Simulation summary

According to r²SCAN, C15 Fe2Hf (space group Fd-3m) has a magnetic moment of 1.23 μB/atom. In the lab, it shows a saturation moment per atom of 0.973 μB (MgCu2 type). At the r²SCAN level, GdCuZn2 intermetallic (space group Cmcm) shows a magnetic moment of 1.89 μB/atom. According to r2SCAN+U, Ra2MnB6O12 (space group R-3) has an energy above the hull (EAH) of 0.0 meV/atom, a D_calc of 4.93 g/cm³ and a formation energy E_f calculated with spin–orbit coupling (SOC) of -2.820 eV/atom. At the r2SCAN+rVV10 level, Cs5U2S4ICl8 (space group Immm) shows a magnetic moment of 0.00 μB/atom. According to r²SCAN, the copper gallium aluminum sulfide Cu2GaAlS4 (space group I-42m) has a hole effective mass in the ab plane of 0.94 mₑ and an effective hole mass along the crystallographic c axis of 1.1 mₑ. According to r²SCAN, Sn2Sc6CO (space group Fm-3m) has an unscreened plasma frequency of 2.58 eV, an rms band velocity at the Fermi level of 3.16 ×10⁵ m/s and a ρ·λ of 25.5 ×10⁻¹⁶ Ω m². At the r²SCAN level, the neodymium holmium sulfide NdHo3S6 (space group P2_1/m) shows a second-order elastic constant C11 of 132 GPa, a second-order elastic constant C12 of 39.1 GPa, a second-order elastic constant C13 of 57.9 GPa, a second-order elastic constant C22 of 138 GPa, a second-order elastic constant C23 of 52.9 GPa and a second-order elastic constant C33 of 143 GPa. At the r²SCAN level, the barium zinc hafnium sulfide Ba6Zn6HfS14 (space group I4/mcm) shows an electron DOS effective mass of 3.8 mₑ, a conduction band effective density of states N_c at room temperature of 1.8e+20 cm^-3, a CB1–CB2 separation of 0.00 eV, a valence-band hole effective mass of 2.7 mₑ, a valence-band density-of-states effective mass of 3.9 mₑ and a 300 K effective density of valence-band states N_V of 2e+20 cm^-3. According to r²SCAN, Sc3In2Ga intermetallic (space group P4/mmm) has a d ln M/d ln V of 0.49 and an incompressibility K of 75.0 GPa. According to r²SCAN, the scandium ruthenium iridium silicide ScRuIrSi2 (space group I-4m2) has a Sc 3d projected DOS at the Fermi level (states/eV per Sc atom) of 0.50, a Ru 4d projected DOS at the Fermi level (states/eV per Ru atom) of 0.34, an Ir 5d projected DOS at the Fermi level (states/eV per Ir atom) of 0.20 and a Si 3p projected DOS at the Fermi level (states/eV per Si atom) of 0.12. According to r²SCAN, LaYPt intermetallic (space group P4/nmm) has a formation energy of -0.92 eV/atom. At the r²SCAN level, LaPd5Ga7 (space group Imm2) shows an unscreened plasma frequency of 3.01 eV, an rms band velocity at the Fermi level of 3.95 ×10⁵ m/s, a ρ·λ of 24.5 ×10⁻¹⁶ Ω m², an ω_p,min of 2.18 eV, a maximum plasma frequency of 4.05 eV and a product of resistivity and electron mean free path along the most favourable axis of 15.7 ×10⁻¹⁶ Ω m². According to r²SCAN, clathrate-I Sr4Si23 has a formation energy of -0.10 eV/atom. At the r²SCAN level, Sc2HfTiAs4 (space group P2/m) shows a mean atomic volume of 19.5 Å3/atom. At the r²SCAN level, skutterudite IrAs3 shows a shear modulus of elasticity of 97.3 GPa, a Young's modulus (Y) of 238 GPa, a Poisson's ratio (μ) of 0.22, a D_calc of 8.97 g/cm³, an incompressibility K of 143 GPa and a universal anisotropy index A^U of 0.03. Experiment gives it a density of 9.12 g/cm³ (skutterudite, 298 K, X-ray density) and a bulk modulus of 150 GPa (skutterudite). According to r²SCAN, Zr3Mn intermetallic (space group Cmcm) (remark: With all its spins parallel, the crystal lies 7.5 meV per spin above this order in r2SCAN, which is far less than in the model. So its spins don't follow the model, and none of these values can be relied on) has a mean combined spin moment of each Mn atom and the polarization it induces of 2.66 μB. According to r²SCAN, the titanium tantalum silicide TiTaSi (space group Fddd) has an average atomic basin volume of titanium from Bader analysis of 11.3 Å3, an average atomic basin volume of tantalum from Bader analysis of 18.2 Å3 and an average atomic basin volume of silicon from Bader analysis of 17.8 Å3. According to r²SCAN, the aluminum neptunium oxide Al2Np2O5 (space group P4/mmm) has a closest Al–O contact distance of 1.87 Å and a closest Np–O contact distance of 2.61 Å. According to r2SCAN+U, FeZrF6 (space group P-1) has a m_e* (8° from [101]) of 4.5 mₑ and a m_e* (12° from [10−1]) of 13 mₑ. According to r2SCAN+rVV10, C14H11CdClN4S (space group P-1) has an energy above the hull (EAH) of 223 meV/atom, an energy of cohesion of 5.02 eV/atom and a D_calc of 1.93 g/cm³. According to r²SCAN, V2Ga3Al4 intermetallic (space group C2/m) has a resistivity × MFP, worst axis of 35.1 ×10⁻¹⁶ Ω m². According to r²SCAN, Ga2Ca6NF (space group Fm-3m) has an unscreened plasma frequency of 3.47 eV, an rms band velocity at the Fermi level of 3.88 ×10⁵ m/s, a ρ·λ of 19.1 ×10⁻¹⁶ Ω m² and a current spin polarization of -17 %. At the HSE06 level, RbYbS2 (space group R-3m) shows a calculated direct band gap of 2.27 eV. According to r²SCAN, orthorhombic Re2U has a resistivity × MFP, worst axis of 17.2 ×10⁻¹⁶ Ω m² and a current spin polarization of -33 %.